Computed values

## SrMn2B2O6 (I-42m)
PBE+U results
largest spin moment on one atom: 4.590 μB